Simulation summary

* RbK2BiBr6 [R3]: r2SCAN+rVV10 shifted to the HSE06 gap RI at 589 nm (polarization ⊥ c) 1.89, n (E ∥ c, λ = 589 nm) 1.88
* FeSn2F11 [Ibam]: r2SCAN+U main component Vzz of the EFG tensor at Fe 8.18 ×10²¹ V/m², ηQ(Fe) 0.53, main component Vzz of the EFG tensor at Sn 4.28 ×10²¹ V/m², ηQ(Sn) 0.10